Task: estimate the r²SCAN result for an orthorhombic CaSrSi(001) slab (space group Pnma) (terminated by Sr over Si).
Answer: displacement of surface strontium atoms away from the middle of the slab -0.06 angstrom

Task: estimate the r2SCAN with HSE06 band edges result for I on the Se site (I_Se) in orthorhombic PtGeSe (space group Pca2₁) (remark: further charges may be stable).
Answer: (0/+) defect level above the top of the valence band 0.85 eV and (0/+) defect level below the bottom of the conduction band 0.01 eV